* CaRuCu2 (space group #160): PET-OMat-S (machine-learned potential) lowest optical phonon at the zone centre (negative if imaginary) 68.81 cm⁻¹
* FrNa2AsS4 (space group #121): DFT (r2SCAN) lowest optical phonon at the zone centre (negative if imaginary) 41.85 cm⁻¹, mean electronic relative permittivity 3.566, long-wavelength refractive index (mean over directions) 1.888, birefringence (extraordinary less ordinary index) 0.020